Calculated properties

Formula, System, Theory, Remark, Result
an intermediate of the gas-phase abstraction MoO2Br2 + SiH3 → MoO2Br + SiH3Br, "doublet, with both the old and the new bonds, off the path", PW6B95-D3(BJ)//ωB97X-D3(BJ), not checked against measurements, enthalpy at 298 K with respect to the infinitely separated reactants -98.9 kJ/mol
surface step CH3C* + O* → CH2C* + OH* on the (111) face of nickel, -, rev-vdW-DF2, not checked against measurements, ΔE_rxn (species adsorbed separately) 0.46 eV
m-zirconia, "H_i-O_i associate, charge 0, spin 1/2, about C1 symmetry, nucleus: Zr with 8 O at 2.10 to 2.40 Å, 2.21 Å from the atom with the most spin", HSE06, "this charge is never the stable one; the sign means little, as η is near 1", quadrupole interaction constant eQV_zz/h for zirconium-91 -32.8 MHz; quadrupolar asymmetry parameter η_Q 0.90
non-crystalline Si3N4 with 4.3 surface NH2 and 4.3 surface NH per square nanometer, "reaction RuCpEt(CO)2 → Ru(C5H5)Et(CO)* + CO (RuCpEt(CO)2 = dicarbonyl(cyclopentadienyl)(ethyl)ruthenium) at a full inhibitor layer of acetic acid (bound by AcOH + NH2* → C2H3O2* + NH3; 4.3 per nm²), less one molecule per cell,, supercell area of 1.16 nm²", rev-vdW-DF2//r2SCAN+rVV10, not checked against measurements; its edge-sharing tetrahedra may be unusually reactive; one patch of a glass that a learned potential made; the slab has a lower form, energy change of reaction from isolated reactants to adsorbed products 1.24 eV